Simulation summary

Ni₃Ag₃O₄ [R3̄m, #166] by HSE (remark: doubtful: the cell isn't fully relaxed) → density of states within about 0.2 eV of the Fermi level 0.225 states/eV per atom, spin polarisation near the Fermi level -100 %, largest spin moment on one atom 1.324 μB
K₄GaI₅ [I4, #79] by GGA-PBEsol → energy of formation -1.38 eV per atom